Computed values

Task: estimate the HSE06 on r2SCAN geometries result for substitutional Nb on the Si site at the 90° Shockley partial dislocation in Si [Fd-3m, No. 227] (Burgers vector 1/6⟨112⟩, line along ⟨110⟩, glide plane (111), core structure: glide set, with the single-period reconstruction, one defect per 15.4 Å of line) (remark: the same calculation in r2SCAN missed its lab check).
Answer: Eb to the dislocation (q = 0, Eb > 0 attractive) 1.98 eV, Eb to the dislocation (q = +1, Eb > 0 attractive) 1.81 eV and Eb to the dislocation (q = -1, Eb > 0 attractive) 1.94 eV